First-principles data

* zinc-blende AlP [F-43m], tellurium incorporated on the aluminum sublattice, 6.25% Te: SCAN (remark: doubtful: the moment doesn't fit the electron count, so bands are partly filled on this k-mesh) total magnetization of the cell 0.538 Bohr magnetons, highest spin magnetic moment among all atomic sites 0.092 Bohr magnetons
* Pb2CdTe3 [P-3m1], neutral tellurium monovacancy (next to 3 Cd and 3 Pb), 24-atom cell: TASK total magnetization of the cell 0.014 Bohr magnetons, highest spin magnetic moment among all atomic sites 0.001 Bohr magnetons
* beta-TaNO, zinc incorporated on the tantalum sublattice, 1 in 8: r2SCAN total magnetization of the cell 1 Bohr magnetons, highest spin magnetic moment among all atomic sites 0.298 Bohr magnetons
* CoPt9Pd2 [P4/mmm], Ru substituting for Co, 1 in 4: PBEsol (remark: not the ground state; doubtful) total magnetization of the cell 11.11 Bohr magnetons
* ilmenite-type LiNbO3, germanium incorporated on the lithium sublattice, 1 in 8: PBEsol (remark: doubtful: the moment doesn't fit the electron count, so bands are partly filled on this k-mesh) total magnetization of the cell 0.852 Bohr magnetons, highest spin magnetic moment among all atomic sites 0.059 Bohr magnetons
* Ga6P3AsSb2 [P3m1], neutral Sb vacancy (site 2 of 2), 36-atom cell: LDA (remark: doubtful) total magnetization of the cell 0.000 Bohr magnetons, highest spin magnetic moment among all atomic sites 0.000 Bohr magnetons
* LiO2 [P21/c], fluorine incorporated on the oxygen sublattice (4-fold site), 1 in 32: OFR2 (remark: doubtful) total magnetization of the cell 3.034 Bohr magnetons
* tetragonal scheelite BiVO4 [I41/a], Ag substituting for V, 1 in 4: TASK total magnetization of the cell 0.023 Bohr magnetons, highest spin magnetic moment among all atomic sites 0.005 Bohr magnetons
* CaBiO2I [I4mm], In substituting for Ca, 1 in 5: PBEsol (remark: doubtful: the moment doesn't fit the electron count, so bands are partly filled on this k-mesh) total magnetization of the cell 0.853 Bohr magnetons, highest spin magnetic moment among all atomic sites 0.157 Bohr magnetons
* CoS2Cl2 [C2/m], phosphorus incorporated on the sulfur sublattice (3-fold site), 1 in 12: PBEsol total magnetization of the cell 1 Bohr magnetons, highest spin magnetic moment among all atomic sites 0.274 Bohr magnetons
* 3R-CuAlO2, lead incorporated on the copper sublattice, 6.25% Pb: PBEsol total magnetization of the cell 1 Bohr magnetons, highest spin magnetic moment among all atomic sites 0.070 Bohr magnetons
* alpha-TeO2 [P41212], chromium incorporated on the tellurium sublattice, 1 in 8: SOGGA total magnetization of the cell 2.001 Bohr magnetons, highest spin magnetic moment among all atomic sites 1.713 Bohr magnetons
* In4P2AsSb [Pm], neutral Sb-on-In antisite (site 7 of 8), 32-atom cell: B3LYP (remark: doubtful) total magnetization of the cell 0.500 Bohr magnetons, highest spin magnetic moment among all atomic sites 0.066 Bohr magnetons
* In5GaP2Sb4 [Pmm2], magnesium incorporated on the indium sublattice (site 4 of 5), 1 in 10: r²SCAN+D3(BJ) (remark: doubtful) total magnetization of the cell 0.259 Bohr magnetons, highest spin magnetic moment among all atomic sites 0.056 Bohr magnetons
* NbNiSi2 [P4/nmm], neutral silicon-on-niobium antisite defect, 32-atom cell: HSE06 (remark: doubtful) total magnetization of the cell 5.186 Bohr magnetons
* H4CuBO4Cl [P4/n], neutral boron monovacancy, 44-atom cell: r2SCAN total magnetization of the cell 3 Bohr magnetons, highest spin magnetic moment among all atomic sites 0.766 Bohr magnetons